Computed values

compound	symmetry	theory	net magnetic moment μ [μ_B/atom]
PbHfO3 (lead hafnium oxide)	R3m	r2SCAN+rVV10	0.00